Computed values

## bare (0001) face of ruthenium, reaction SiMe2(C2H4CF3)(NMe2) → SiMe2(C2H4CF3)* + NMe2* (SiMe2(C2H4CF3)(NMe2) = (dimethylamino)dimethyl(3,3,3-trifluoropropyl)silane), cell footprint 1.01 nm², gas pressure set to 10 Pa
transition-state theory on r2SCAN+rVV10 results
remark: this method missed its lab check on sticking probabilities; crowded by its periodic images; the product can fall back, so it assumes a further step that takes 1 s; with estimated vibrations
log10 of the net rate per site in s⁻¹, ignoring competing reactions (150 °C): 0.4
log10 of the net rate per site in s⁻¹, ignoring competing reactions (250 °C): 2.3
log10 of the net rate per site in s⁻¹, ignoring competing reactions (350 °C): 1.5
log10 of the net rate per site in s⁻¹, ignoring competing reactions (450 °C): -0.3

## bare (0001) face of cobalt, reaction SiMe3(NMe2) → C5H14NSi* + H* (by C-H scission; SiMe3(NMe2) = (dimethylamino)trimethylsilane), cell footprint 0.84 nm², gas pressure set to 10 Pa
transition-state theory on rev-vdW-DF2//r2SCAN+rVV10 results
remark: this method missed its lab check on sticking probabilities; assumes that the H is carried off
log10 of the net rate per site in s⁻¹, ignoring competing reactions (150 °C): 3.8
log10 of the net rate per site in s⁻¹, ignoring competing reactions (250 °C): 3.0
log10 of the net rate per site in s⁻¹, ignoring competing reactions (350 °C): 2.5
log10 of the net rate per site in s⁻¹, ignoring competing reactions (450 °C): 2.1

## beta-Si3N4 (0001) with 6.0 OH and 6.0 NH groups per nm², reaction O-H* + HfCl4 → O-HfCl3* + HCl at a full inhibitor layer of bis(dimethylamino)dimethylsilane (bound by SiMe2(NMe2)2 + H* → SiC4H12N* + C2H7N; 2.0 per nm²), cell footprint 1.50 nm², gas pressure set to 10 Pa
transition-state theory on r2SCAN+rVV10 results
remark: not checked against measurements; the slab has a lower form; with estimated vibrations
log10 of the net rate per site in s⁻¹, ignoring competing reactions (150 °C): -7.6
log10 of the net rate per site in s⁻¹, ignoring competing reactions (250 °C): -6.4
log10 of the net rate per site in s⁻¹, ignoring competing reactions (350 °C): -5.5

## a-SiO2 (4.1 OH/nm²), reaction [C2H3O2]* + HfCp(NMe2)3 → NMe2* + [C2H3O2]Hf(C5H5)(NMe2)2 (HfCp(NMe2)3 = (cyclopentadienyl)tris(dimethylamido)hafnium) at a full inhibitor layer of acetic acid (bound by AcOH + OH* → C2H3O2* + H2O; 3.4 per nm²), less one molecule per cell,, cell footprint 1.45 nm², gas pressure set to 10 Pa
transition-state theory on optB88-vdW//r2SCAN+rVV10 results
remark: not checked against measurements; an unconfirmed saddle; one patch of a glass that a learned potential made; the separated products may be too high; the slab has a lower form; with estimated vibrations
log10 of the net rate per site in s⁻¹, ignoring competing reactions (150 °C): -6.7
log10 of the net rate per site in s⁻¹, ignoring competing reactions (250 °C): -6.4
log10 of the net rate per site in s⁻¹, ignoring competing reactions (350 °C): -6.2

## a-Al2O3 (7.2 OH/nm²), reaction Mo(CO)6 → Mo(CO)5* + CO at a full inhibitor layer of methanesulfonic acid (bound by MeSO3H + OH* → CH3SO3* + H2O; 3.6 per nm²), less one molecule per cell,, cell footprint 1.11 nm², gas pressure set to 10 Pa
transition-state theory on r2SCAN+rVV10 results
remark: not checked against measurements; from a constrained structure, not a true saddle; one patch of a glass that a learned potential made; the slab has a lower form; with estimated vibrations
log10 of the net rate per site in s⁻¹, ignoring competing reactions (150 °C): -13.7
log10 of the net rate per site in s⁻¹, ignoring competing reactions (250 °C): -11.0
log10 of the net rate per site in s⁻¹, ignoring competing reactions (350 °C): -9.2

## bare TiN(100), reaction RuO4 → RuO3* + O* at a full inhibitor layer of ethanethiol (bound by EtSH → C2H5S* + ½ H2; 5.0 per nm²), 1.78 nm² cell, gas at 10 Pa
transition-state theory on rev-vdW-DF2//r2SCAN+rVV10 results
remark: not checked against measurements; from a constrained structure, not a true saddle; other bonds change too; the adsorbed precursor is ionized, so this holds only at about one per cell; the inhibitors move aside, over an unknown barrier; with estimated vibrations
log10 of the net rate per site in s⁻¹, ignoring competing reactions (150 °C): 4.3
log10 of the net rate per site in s⁻¹, ignoring competing reactions (250 °C): 4.3
log10 of the net rate per site in s⁻¹, ignoring competing reactions (350 °C): 4.2

## bare (111) face of copper, reaction [CH3O3S]* + HfCl4 → Cl* + [CH3O3S]HfCl3* at a full inhibitor layer of methanesulfonic acid (bound by MeSO3H → CH3SO3* + ½ H2; 5.4 per nm²), cell footprint 1.48 nm², gas pressure set to 10 Pa
transition-state theory on r2SCAN+rVV10 results
remark: not checked against measurements; the reference layer relaxed to a lower form; with estimated vibrations
log10 of the net rate per site in s⁻¹, ignoring competing reactions (150 °C): -1.4
log10 of the net rate per site in s⁻¹, ignoring competing reactions (250 °C): -0.9
log10 of the net rate per site in s⁻¹, ignoring competing reactions (350 °C): -0.6

## amorphous MoO3 slab with a surface OH density of 4.1 per nm², modeling the native oxide on molybdenum, reaction O-H* + MoCl5 → O-MoCl4* + HCl at a full inhibitor layer of aniline (bound by aniline + OH* → C6H6N* + H2O; 2.7 per nm²), less one molecule per cell,, cell footprint 1.46 nm², gas pressure set to 10 Pa
transition-state theory on rev-vdW-DF2//r2SCAN+rVV10 results
remark: not checked against measurements; from a constrained structure, not a true saddle; one patch of a glass that a learned potential made; the constraint may raise the top; the separated products may be too high; with estimated vibrations
log10 of the net rate per site in s⁻¹, ignoring competing reactions (250 °C): 2.5
log10 of the net rate per site in s⁻¹, ignoring competing reactions (400 °C): 2.9
log10 of the net rate per site in s⁻¹, ignoring competing reactions (550 °C): 2.4

## hydroxylated m-ZrO2(-111) with 4.5 bridging OH/nm², reaction O-H* + MoCp2H2 → O-MoH(C5H5)2* + H2 (MoCp2H2 = bis(cyclopentadienyl)dihydridomolybdenum), cell footprint 1.33 nm², gas pressure set to 10 Pa
transition-state theory on r2SCAN+rVV10 results
remark: this method missed its lab check on sticking probabilities; includes a rearrangement of the surface; with estimated vibrations
log10 of the net rate per site in s⁻¹, ignoring competing reactions (150 °C): -13.8
log10 of the net rate per site in s⁻¹, ignoring competing reactions (250 °C): -11.3
log10 of the net rate per site in s⁻¹, ignoring competing reactions (350 °C): -9.6
log10 of the net rate per site in s⁻¹, ignoring competing reactions (450 °C): -8.3

## amorphous HfO2 with 6.7 OH per nm², reaction O-H* + HfCp(NMe2)3 → O-Hf(C5H5)(NMe2)2* + HNMe2 (HfCp(NMe2)3 = (cyclopentadienyl)tris(dimethylamido)hafnium) at a full inhibitor layer of methanesulfonic acid (bound by MeSO3H + OH* → CH3SO3* + H2O; 4.2 per nm²), 1.19 nm² cell, gas at 10 Pa
transition-state theory on ωB97M-V//r2SCAN+rVV10 results
remark: not checked against measurements; a higher saddle may lie on the way; a product has no bond to the surface, and might desorb; a surface atom is drawn up, over an unknown barrier; an unconfirmed saddle; one patch of a glass that a learned potential made; with estimated vibrations
log10 of the net rate per site in s⁻¹, ignoring competing reactions (150 °C): -27.2
log10 of the net rate per site in s⁻¹, ignoring competing reactions (250 °C): -23.4
log10 of the net rate per site in s⁻¹, ignoring competing reactions (350 °C): -20.8

## OH-covered Cu2O(100) (5.6 bridging OH per nm²), a model for native Cu oxide, reaction Ru(acac)2(CO)2 → Ru(acac)2(CO)* + CO (Ru(acac)2(CO)2 = bis(acetylacetonato)dicarbonylruthenium), cell footprint 1.43 nm², gas pressure set to 10 Pa
transition-state theory on optB88-vdW//r2SCAN+rVV10 results
remark: r2SCAN+rVV10 missed its lab check on sticking probabilities; with estimated vibrations
log10 of the net rate per site in s⁻¹, ignoring competing reactions (150 °C): -8.8
log10 of the net rate per site in s⁻¹, ignoring competing reactions (250 °C): -7.8
log10 of the net rate per site in s⁻¹, ignoring competing reactions (350 °C): -7.1
log10 of the net rate per site in s⁻¹, ignoring competing reactions (450 °C): -6.6

## bare (110) face of molybdenum, reaction [C5H7O2]* + MoOF4 → F* + [C5H7O2]MoOF3* at a full inhibitor layer of acetylacetone (enol) (bound by Hacac → C5H7O2* + ½ H2; 3.3 per nm²), cell footprint 1.54 nm², gas pressure set to 10 Pa
transition-state theory on r2SCAN+rVV10 results
remark: not checked against measurements; each molecule is taken to wait as the bound ion; from a constrained structure, not a true saddle; the adsorbed precursor is ionized, so this holds only at about one per cell; the product can fall back, so it assumes a further step that takes 1 s; with estimated vibrations
log10 of the net rate per site in s⁻¹, ignoring competing reactions (250 °C): -6.0
log10 of the net rate per site in s⁻¹, ignoring competing reactions (400 °C): -7.3
log10 of the net rate per site in s⁻¹, ignoring competing reactions (550 °C): -8.4

## bare NiAl(110), reaction aniline → NHPh* + H* (by N-H scission), 0.92 nm² cell, gas at 10 Pa
transition-state theory on r2SCAN+rVV10 results
remark: this method missed its lab check on sticking probabilities; assumes that the H is carried off
log10 of the net rate per site in s⁻¹, ignoring competing reactions (150 °C): 1.2
log10 of the net rate per site in s⁻¹, ignoring competing reactions (250 °C): 0.9
log10 of the net rate per site in s⁻¹, ignoring competing reactions (350 °C): 0.7
log10 of the net rate per site in s⁻¹, ignoring competing reactions (450 °C): 0.6

## bare (110) face of tungsten, reaction [C2H3O2]* + MoCl5 → Cl* + [C2H3O2]MoCl4* at a full inhibitor layer of acetic acid (bound by AcOH → C2H3O2* + ½ H2; 7.4 per nm²), cell footprint 1.48 nm², gas pressure set to 10 Pa
transition-state theory on rev-vdW-DF2//r2SCAN+rVV10 results
remark: not checked against measurements; each molecule is taken to wait as the bound ion; the adsorbed precursor is ionized, so this holds only at about one per cell; the product can fall back, so it assumes a further step that takes 1 s; with estimated vibrations
log10 of the net rate per site in s⁻¹, ignoring competing reactions (250 °C): -17.7
log10 of the net rate per site in s⁻¹, ignoring competing reactions (400 °C): -13.9
log10 of the net rate per site in s⁻¹, ignoring competing reactions (550 °C): -13.4

## amorphous Ta2O5 with 4.7 OH per nm², reaction [C2H3O2]* + MoCl5 → Cl* + [C2H3O2]MoCl4* at a full inhibitor layer of acetic acid (bound by AcOH + OH* → C2H3O2* + H2O; 3.9 per nm²), 1.27 nm² cell, gas at 10 Pa
transition-state theory on rev-vdW-DF2//r2SCAN+rVV10 results
remark: not checked against measurements; from a constrained structure, not a true saddle; in the adsorbed product the ligand only bridges to the surface; one patch of a glass that a learned potential made; other bonds change too; the product can fall back, so it assumes a further step that takes 1 s; the slab has a lower form; with estimated vibrations
log10 of the net rate per site in s⁻¹, ignoring competing reactions (250 °C): -1.4
log10 of the net rate per site in s⁻¹, ignoring competing reactions (400 °C): -4.0
log10 of the net rate per site in s⁻¹, ignoring competing reactions (550 °C): -5.7